Calculated properties

r²SCAN predicts that a free-standing 0.84 nm thick (100) film of ScAl (Pm-3m) (5 atomic layers, both faces Al-terminated) has a relaxed interlayer distance between layers 1 and 2 from the top of 1.534 Å, a relaxed interlayer distance between layers 2 and 3 from the top of 1.724 Å and a relaxed interlayer distance between layers 3 and 4 from the top of 1.724 Å.

r²SCAN predicts that a free-standing 0.71 nm thick (0001) film of WC (P-6m2) (5 atomic layers, both faces W-terminated, with 6.8 H atoms/nm² adsorbed in an ordered layer on the top face) has a relaxed interlayer distance between layers 1 and 2 from the top of 1.360 Å, a relaxed interlayer distance between layers 2 and 3 from the top of 1.438 Å and a relaxed interlayer distance between layers 3 and 4 from the top of 1.434 Å.

r²SCAN predicts that a free-standing 0.57 nm thick (001) film of tetragonal TaP (tantalum monophosphide) (I4₁md, tetragonal) (asymmetric slab of 4 atomic layers, ordered N adlayer (9 atoms/nm²) on the Ta-terminated top surface) has a relaxed interlayer distance between layers 1 and 2 from the top of 1.174 Å, a relaxed interlayer distance between layers 2 and 3 from the top of 1.857 Å and a relaxed interlayer distance between layers 3 and 4 from the top of 0.935 Å.

r²SCAN predicts that a free-standing 1.19 nm thick (111) film of cubic Ag (metallic silver) (Fm3̄m, cubic) (slab of 5 atomic layers, ordered F adlayer (6.9 atoms/nm²) on the top surface) has a relaxed interlayer distance between layers 1 and 2 from the top of 2.329 Å, a relaxed interlayer distance between layers 2 and 3 from the top of 2.374 Å and a relaxed interlayer distance between layers 3 and 4 from the top of 2.368 Å.

r²SCAN gives a free-standing 0.72 nm thick (10-10) film of Re (P63/mmc) (6 atomic layers, both faces Re-terminated and cut 0.80 Å above the next layer) a relaxed interlayer distance between layers 1 and 2 from the top of 0.679 Å, a relaxed interlayer distance between layers 2 and 3 from the top of 1.588 Å and a relaxed interlayer distance between layers 3 and 4 from the top of 0.799 Å.

r²SCAN gives a free-standing 3.08 nm thick (001) film of tetragonal Pt₂Si (diplatinum silicide) (I4/mmm, tetragonal) (21-layer slab, Si-terminated on both sides) a relaxed interlayer distance between layers 1 and 2 from the top of 1.399 Å, a relaxed interlayer distance between layers 2 and 3 from the top of 1.514 Å and a relaxed interlayer distance between layers 3 and 4 from the top of 1.510 Å.